Simulation summary

Calculations on the point defect $\mathrm{Al_{i}}$ in InP with HSE06 yield a minimum Al–P interatomic distance in charge state +3 of 2.43 Å, a minimum Al–P interatomic distance in charge state +2 of 2.44 Å and a minimum Al–P interatomic distance in charge state +1 of 2.44 Å.